Task: estimate the ωB97M-V/SMD//B3LYP-D4 with no outer waters result for [Ga(OH)₃(H₂O)₂] in aqueous solution (trigonal-bipyramidal geometry, singlet state).
Answer: Wiberg bond order from Ga to hydroxide 0.66 and Wiberg bond order from Ga to water 0.29